DFT results

[PBE+D3(BJ)] ordered SiAs0.5P0.5 (space group #8): hole effective mass (harmonic mean over directions) = 0.465 m_e
[DFT (PBEsol)] (11-20)-oriented ordered Sn0.5Ge0.5S0.5Te0.5 surface (space group #160), 8.2 Å thick film: surface energy σ = 0.30 J/m2
[DFT-LDA] ordered Ga0.5Al0.5As0.5P0.5 (space group #24): highest Gamma-point phonon wavenumber of the calculated cell = 436.1 cm-1, mixing energy relative to GaAlP2 and GaAlAs2 in the P-4m2 structure = 2.673 meV/atom
[DFT (PBE)] costibite (cobalt antimony sulfide), (100) facet, 9.0 Å thick film: calculated bandgap energy = 0.00 eV [experiment: bulk CoSbS (pararammelsbergite type, Pbca): band gap = 0.5 eV (thermal gap, from data above 600 K, resistivity vs temperature)]